formula & case & theory & remark & result \\
\hline
rutile TiO$_{2}$ supercell (12 formula units) containing 1 oxygen vacancy and 2 Sc substituting for Ti & minimum-energy configuration among those sampled, fully optimized, Pm symmetry, axes as in undistorted rutile, ordered a ≤ b & r2SCAN+rVV10 & not checked against measurements; the rutile cell can't hold a distortion that may lower it & lattice constant a 4.618 Å; lattice constant b 4.618 Å; lattice constant c 3.025 Å; volume per formula unit 32.22 Å³; largest deviation of a cell angle from 90° 2.4 degrees \\
AlN in the flat-layer P6_3/mmc-type hexagonal structure (planarity imposed), with Mg on 8.33% and Zr on 8.33% of cation sites & fully relaxed Al$_{40}$Mg$_{4}$Zr$_{4}$N$_{48}$ supercell, one special quasi-random structure & DFT (LDA) & not checked against measurements & lattice constant a 3.335 Å; lattice constant c 4.193 Å \\